First-principles data

compound; case; theory; remark; Mg 2p3/2 core-level binding energy (CLBE, from the surface's pre-adsorption vacuum level, aligned to one measured peak) [eV]
hydroxylated (111)-oriented MgO slab with 13.1 bridged OH groups per nm²; "surface Mg atom (bonded to 5 O, and to F of the adsorbate; 1.1 Å below the adsorbate-free surface's top heavy atom; one of 3 alike) beside reacted HF (split into F (on Mg) and H2O (with OH from the slab, with no bond to the surface)), at a coverage of 1.09/nm²"; PBEsol ΔSCF on r2SCAN+rVV10 geometries; "its lab check passed, but had no case like this; its calibration, in a metal, may not carry over; other products may be lower"; 51.64